Calculated properties

With r²SCAN, we obtain for an O atom (bonded to 2 Ga and 1 Zn; 1.82 Å from the defect) at interstitial H (charge -1; as a hydroxyl; nearest metals Ga at 2.4 Å, Zn at 2.5 Å, Zn at 2.6 Å, Ga at 2.8 Å and Ga at 3.0 Å) in amorphous multicomponent oxide with In, Ga and Zn cations in a mole ratio of 1:1:4 (remark: not checked against measurements; a learned potential made the glass; it may ionize in a larger cell; metals trap two of the electrons, and in HSE06 such forms are almost never as stable as charge +1; without the cell's charged background, about 0.2 eV higher per unit of positive charge; with the core hole its sign may differ) an initial-state ΔBE(O 1s) vs. the O mean in the defect-free film of 0.45 eV and an O 1s binding energy shift without final-state effects, relative to the same atom in the absence of the defect of 0.22 eV.

With r²SCAN, we obtain for an O atom (bonded to 2 In and 1 Ga; 3.32 Å from the defect) at an O vacancy holding two H (charge +2; as one H on metal and a hydroxyl; the missing O was bonded to 2 In, 1 Ga and 1 Zn; nearest metals Ga at 1.9 Å, In at 2.2 Å, In at 2.6 Å, Zn at 2.6 Å and Zn at 3.5 Å) in low-density amorphous InGaZnO4 (4.75 g/cm³) (remark: not checked against measurements; a learned potential made the glass; without the cell's charged background, about 0.2 eV higher per unit of positive charge; with the core hole its sign may differ) an initial-state ΔBE(O 1s) vs. the O mean in the defect-free film of -0.17 eV and an O 1s binding energy shift without final-state effects, relative to the same atom in the absence of the defect of 0.18 eV.

Calculations on an O atom (neighbours Ga at 1.80 Å (which has 4 O), In at 2.05 Å (6 O), In at 2.16 Å (6 O); 2.2 Å from the defect) at an O vacancy (charge +2; the missing O was bonded to 1 In and 2 Ga; nearest metals Ga at 2.3 Å, In at 2.5 Å, Ga at 2.6 Å, In at 3.1 Å and In at 3.6 Å) in amorphous multicomponent oxide with In, Ga and Zn cations in a mole ratio of 2:1:1 with r²SCAN (remark: not checked against measurements; a learned potential made the glass; without the cell's charged background, about 0.2 eV higher per unit of positive charge; with the core hole its sign may differ) yield an initial-state ΔBE(O 1s) vs. the O mean in the defect-free film of -0.30 eV and an O 1s binding energy shift without final-state effects, relative to the same atom in the absence of the defect of -0.73 eV.

With r²SCAN, we obtain for an O atom (bonded to 2 In and 1 Ga; 3.36 Å from the defect) at interstitial H (charge +1; as a hydroxyl; nearest metals Zn at 2.5 Å, In at 2.6 Å, Ga at 2.6 Å, In at 2.7 Å and In at 3.0 Å) in amorphous multicomponent oxide with In, Ga and Zn cations in a mole ratio of 4:1:1 (remark: not checked against measurements; a learned potential made the glass; without the cell's charged background, about 0.2 eV higher per unit of positive charge; with the core hole its sign may differ) an initial-state ΔBE(O 1s) vs. the O mean in the defect-free film of -0.74 eV and an O 1s binding energy shift without final-state effects, relative to the same atom in the absence of the defect of -0.26 eV.

Calculations on an O atom (of a hydroxyl; neighbours In at 2.14 Å (which has 6 O), In at 2.20 Å (6 O); H at 0.983 Å; 0.98 Å from the defect) at interstitial H (charge -1; as a hydroxyl; nearest metals Zn at 2.5 Å, In at 2.5 Å, In at 2.5 Å, In at 2.7 Å and Zn at 2.9 Å) in amorphous multicomponent oxide with In, Ga and Zn cations in a mole ratio of 4:2:3 with r²SCAN (remark: not checked against measurements; a learned potential made the glass; it may ionize in a larger cell; metals trap two of the electrons, and in HSE06 such forms are almost never as stable as charge +1; without the cell's charged background, about 0.2 eV higher per unit of positive charge; with the core hole its sign may differ) yield an initial-state ΔBE(O 1s) vs. the O mean in the defect-free film of 0.72 eV and an O 1s binding energy shift without final-state effects, relative to the same atom in the absence of the defect of 0.82 eV.

Calculations on an O atom (bonded to 2 In and 2 Zn; 3.36 Å from the defect) at an O vacancy holding one H (charge -1; as H on metal; the missing O was bonded to 1 In, 1 Ga and 2 Zn; nearest metals Zn at 1.9 Å, Ga at 1.9 Å, Zn at 2.4 Å, In at 3.2 Å and Ga at 3.4 Å) in amorphous multicomponent oxide with In, Ga and Zn cations in a mole ratio of 3:1:2 with r²SCAN (remark: not checked against measurements; a learned potential made the glass; it may ionize in a larger cell; metals trap two of the electrons, and in HSE06 such forms are almost never as stable as charge +1; without the cell's charged background, about 0.2 eV higher per unit of positive charge; with the core hole its sign may differ) yield an initial-state ΔBE(O 1s) vs. the O mean in the defect-free film of 0.11 eV and an O 1s binding energy shift without final-state effects, relative to the same atom in the absence of the defect of 0.03 eV.

Calculations on an O atom (bonded to 2 In, 1 Ga and 1 Zn; 3.55 Å from the defect) at interstitial H (charge +1; as a hydroxyl; nearest metals Ga at 2.3 Å, Ga at 2.3 Å, Zn at 2.7 Å, In at 2.8 Å and Zn at 3.0 Å) in amorphous multicomponent oxide with In, Ga and Zn cations in a mole ratio of 2:1:2 with r²SCAN (remark: not checked against measurements; a learned potential made the glass; without the cell's charged background, about 0.2 eV higher per unit of positive charge; with the core hole its sign may differ) yield an initial-state ΔBE(O 1s) vs. the O mean in the defect-free film of 0.11 eV and an O 1s binding energy shift without final-state effects, relative to the same atom in the absence of the defect of 0.16 eV.

Calculations on an O atom (bonded to 1 In, 1 Ga and 1 Zn; 3.20 Å from the defect) at an O vacancy holding one H (charge +1; as H on metal; the missing O was bonded to 1 In, 1 Ga and 1 Zn; nearest metals Ga at 1.6 Å, In at 2.1 Å, Zn at 2.4 Å, Zn at 3.2 Å and Zn at 3.3 Å) in amorphous multicomponent oxide with In, Ga and Zn cations in a mole ratio of 1:1:2 with r²SCAN (remark: not checked against measurements; a learned potential made the glass; without the cell's charged background, about 0.2 eV higher per unit of positive charge; with the core hole its sign may differ) yield an initial-state ΔBE(O 1s) vs. the O mean in the defect-free film of -0.28 eV and an O 1s binding energy shift without final-state effects, relative to the same atom in the absence of the defect of -0.02 eV.